DFT results

| crystal | space group | system | method | remark | result |
|---|---|---|---|---|---|
| 4H-SiC | - | B-F pair (B(C)–F(i)), charge-state-specific ground-state geometry | DD-r2SCAN | not checked against measurements | charge-state transition level (0/+) referenced to the VBM 0.74 eV; pressure coefficient of ε(+1/0) − EV 5 meV/GPa; linear pressure coefficient of E_CBM − ε(+1/0) -2 meV/GPa |
| monoclinic HfO2 | - | P substituting for O (PO), charge-state-specific ground-state geometry | r2SCAN meta-GGA | not checked against measurements | charge-state transition level (-/+) referenced to the VBM 2.67 eV; pressure coefficient of ε(+1/-1) − EV -7 meV/GPa; linear pressure coefficient of E_CBM − ε(+1/-1) 12 meV/GPa |
| beta-Ga2O3 | C2/m, No. 12 | S substituting for O (SO), 4i Wyckoff site, 3 Ga neighbours, mean distance 1.91 Å | DD-RSH-CAM | the host's gap may be too wide | charge-state transition level (0/2+) referenced to the VBM 2.62 eV; charge-state transition level (0/2+) under the CBM 3.13 eV |
| BN | F-43m | interstitial W | DD-RSH-CAM | a lower state may be missing; not converged with the cell's size; spin-orbit coupling matters here, and is left out; less sure for a partly filled d or f shell; this method missed its lab check | charge-state transition level (2+/3+) referenced to the VBM 2.00 eV; charge-state transition level (2+/3+) under the CBM 4.54 eV; charge-state transition level (+/2+) referenced to the VBM 2.29 eV; charge-state transition level (+/2+) under the CBM 4.25 eV; charge-state transition level (0/+) referenced to the VBM 2.89 eV; charge-state transition level (0/+) under the CBM 3.66 eV |